{"formula": "InAl3P4", "sg": "P-43m", "case": "Li on In's site, an ordered alloy", "xc": "DFT (r2SCAN)", "distance from the Li atom to its nearest neighbour, P (charge -1) [Å]": 2.38, "displacement of the Li atom from the lattice site (charge -1) [Å]": 0.10, "distance from the Li atom to its nearest neighbour, P (charge -2) [Å]": 2.40, "displacement of the Li atom from the lattice site (charge -2) [Å]": 0.00}